{"compound": "a-InGaZnO (In:Ga:Zn = 3:2:1)", "system": "Ga atom (bonded to 4 O; 3.87 Å from the defect) at an O vacancy (charge 0; the missing O was bonded to 1 In, 1 Ga and 1 Zn; nearest metals In at 1.8 Å, Ga at 2.5 Å, Zn at 2.6 Å, Zn at 2.7 Å and In at 3.3 Å)", "method": "HSE06 on r2SCAN geometries", "remark": "such values missed their lab check; a learned potential made the glass; it may ionize in a larger cell", "⁷¹Ga NMR quadrupolar coupling parameter C_Q [MHz]": 10.9}
{"compound": "w-AlN", "system": "defect pair of a vacancy on the nitrogen sublattice and a sulfur atom occupying a nitrogen lattice site, charge -1, spin 1/2, about C1 symmetry, nucleus: Al with 2 N at 1.97 to 2.00 Å, 1 S at 2.33 Å and 1 Al at 2.45 Å, 2.81 Å from the atom with the most spin", "method": "DD-PBE0 on HSE06 geometries", "²⁷Al C_Q [MHz]": -9.14, "atomic spin population (Voronoi partitioning) [electrons]": 0.188}
{"compound": "hydroxylated α-Al2O3(0001), with 15.3 bridging OH per nm²", "system": "band of the rock of CH3 bonded to Si (4 modes per cell) at the reacting site after the step O-H* + SiMe2(NMe2)2 → O-SiMe2(NMe2)* + HNMe2, 1.4 nm² cell", "method": "GGA-PBEsol", "remark": "not checked against measurements; the product may have lower forms", "I_IR per cell (E ⊥ surface) [km/mol]": 17}
{"compound": "decomposition of SiH2I2* to SiHI2* + H* on Ru/Si-terminated RuSi(110) in the CsCl structure type, preloaded with 5.1 I/nm²", "system": "slab cell with a surface area of 0.97 nm²", "method": "optB88-vdW//rev-vdW-DF2", "remark": "the same calculation in rev-vdW-DF2 missed its lab check on clean surfaces' barriers; it binds differently on the clean surface; the clean surface's value is doubtful", "ΔE_a,app (covered − clean), with gas-phase reference states [eV]": 1.60}
{"compound": "[CuI2(H2O)3](aq)", "system": "square pyramidal, doublet", "method": "B3LYP-D4/C-PCM with 12 explicit outer waters", "mean bond length ⟨Cu–I⟩ [Å]": 2.670, "Cu–water bond distance (avg.) [Å]": 2.147, "number of solute–outer water hydrogen bonds with the solute as donor": 6, "hydrogen-bond number N_HB (donor: outer waters, acceptor: solute)": 4}
{"compound": "cubic Y2O3", "space_group": "Ia-3", "system": "interstitial O next to interstitial O, charge +1, spin 1/2, about C1 symmetry, nucleus: O with 1 O at 1.32 Å and 3 Y at 2.33 to 2.64 Å, 1.32 Å from the atom with the most spin", "method": "PBEsol on HSE06 geometries", "isotropic hyperfine interaction with the oxygen-17 nucleus [MHz]": -11.3, "¹⁷O dipolar hyperfine coupling T (A∥ = a_iso + 2T) [MHz]": -54.7, "¹⁷O C_Q [MHz]": -14.4, "atomic spin population (Voronoi partitioning) [electrons]": 0.324}
{"compound": "hydroxylated (-111) face of monoclinic-phase ZrO2 bearing 4.5 bridging OH groups per square nanometer", "system": "N atom (in C10H31N5Ta; bonded to H, 2 C and Ta; donating an H bond to O) of reacted Ta(NMe2)5 (turned into C10H31N5Ta (with H from the slab, on O)), adsorbed at an areal density of 0.75/nm²", "method": "r2SCAN+rVV10", "remark": "other products may be lower", "bonded N–H distance [Å]": 1.04, "minimum bond distance r_min(N–C) [Å]": 1.47, "d_max(N–C) [Å]": 1.48, "bonded N–Ta distance [Å]": 2.36, "H···A contact length of the donated hydrogen bond (A = O) [Å]": 1.74, "height z (z = 0 at the top heavy atom of the adsorbate-free surface) [Å]": 2.3}
{"compound": "adsorbed [Al(CH3CH(CH2)CH3)2(acac)] on the aluminum/ruthenium-terminated (110) surface of RuAl", "system": "acac: acetylacetonate", "method": "rev-vdW-DF2", "zero-point energy change on adsorption (ΔZPE) [eV]": -0.14, "Bader charge on the adsorbate (net) [e]": -1.25, "work function change upon adsorption at one adsorbate per 1.77 nm² [eV]": -0.65, "highest-frequency harmonic mode of the adsorbate [cm^-1]": 3048}